First-principles data

Formula & Symmetry & Functional & Net magnetic moment [μB per atom] \\
\hline
HfSb6SiTe12 & P3m1 & r²SCAN+rVV10 & 0.00 \\